Simulation summary

Q: What does PET-OMat-S+D3(BJ) (machine-learned potential) give for a two-dimensional (2D) nanosheet of LaH2Cl (R-3m) (1 monolayer)?
A: The energy of formation is -1.35 eV per atom.

Q: What does LDA give for Ba4As (Pm-3m)?
A: The energy of formation is -0.42 eV per atom.

Q: What does SevenNet-l3i5 (machine-learned potential) give for Sr4Cu4SOSe2F4 (I4mm)?
A: The energy of formation is -2.05 eV per atom.

Q: What does SCAN give for SrTaNO2 (Ima2) (remark: doubtful: it includes the strain energy of another functional's geometry)?
A: The energy of formation is -2.70 eV per atom.

Task: estimate the PET-OMat-S (machine-learned potential) result for ordered CaS0.8Se0.2 (C2/m).
Answer: energy of formation -2.13 eV per atom

Task: estimate the PBEsol result for Ca2Mn3O8 (C2/m) (remark: not the ground state).
Answer: energy of formation -2.27 eV per atom

Task: estimate the r2SCAN result for MoWPt4Ni3 (Cm).
Answer: energy of formation -0.25 eV per atom

Task: estimate the HSE06 result for Mg3CdCu6Si2 (P3m1) (remark: doubtful: it includes the strain energy of another functional's geometry).
Answer: energy of formation -0.19 eV per atom